Task: estimate the DFT (PBEsol) result for neutral nitrogen in an interstitial position in AlB2-type zirconium diboride (24-atom cell, B-rich growth conditions).
Answer: formation energy 3.39 eV

Task: estimate the DFT (PBE) result for a neutral vacancy on the magnesium sublattice in wurtzite magnesium telluride in P6_3mc (36-atom cell, Mg-rich growth conditions).
Answer: formation energy 3.97 eV

Task: estimate the MACE-MPA-0 (machine-learned potential) result for a neutral O vacancy (next to 2 Ti) in Pb2ZrTiO6 in Pm (30-atom cell, from the pure elements) (remark: doubtful: it relaxed to a cell whose proportions differ from the given one's by over 8%).
Answer: formation energy 4.64 eV

Q: What does PBE+D3(BJ) give for a neutral S vacancy (site 1 of 3) in Nb2S3Se in P3m1 (24-atom cell, from the pure elements)?
A: The formation energy is 2.81 eV.